ZrRhSi (Pnma): theory against experiment

### Superconducting temperature
| source | value | notes |
|---|---|---|
| r2SCAN, by Allen and Dynes formula | 3.1 K | calculated |
| r²SCAN | 2.7 K | calculated |
| r2SCAN, by McMillan's formula | 3 K | calculated |
| measured | 10.5 K | Co2P type |

### Band gap
| source | value | notes |
|---|---|---|
| LDA | 0.00 eV | calculated |
| HLE17 | 0.00 eV | calculated |
| GGA-PBEsol | 0.00 eV | calculated |
| r²SCAN | 0.00 eV | calculated |
| SCAN | 0.00 eV | calculated |
| PBEsol+DMFT | 0.00 eV | calculated |
| measured | 0 eV | Co2P type, a metal, no gap |